With SevenNet-0 (machine-learned potential), we obtain for monoclinic HfMo$_2$O$_8$ (No. 15) (+1% biaxial strain in the (001) plane) an elastic strain energy of 1.292 meV/atom and a ⟨σ$_∥$⟩ (tension positive) of 1.510 GPa.
With Stillinger-Weber (force field), we obtain for CdHgTe2 (P-4m2) (at 3 GPa) a min. optical phonon freq. at Γ (imag. as negative) of 64.19 1/cm.